Calculated properties

M06-SX predicts that BaRhSi2 in R-3m has a computed bandgap energy of 0.00 eV.

r²SCAN+rVV10 predicts that TiVS3Se in Cm has a magnetic moment of 0.18 μ_B/atom.